Calculated properties

aluminum bismuth selenide AlBiSe (Pnma, orthorhombic) by PBEsol => computed smallest direct gap 0.837 eV
BaCdAsF (P4/nmm, tetragonal), uniaxial strain ε = -1.5% along [001] by GW (G0W0 from HSE06) => computed smallest direct gap 1.872 eV
SrPb2SnTe3S (Pm, monoclinic), uniaxial strain ε = -1% along [100] by B3LYP => computed smallest direct gap 1.774 eV
SrAg2GeS4 (Pmn2_1, orthorhombic), biaxially strained by +3% in the (100) plane by SCAN+rVV10 => computed smallest direct gap 1.836 eV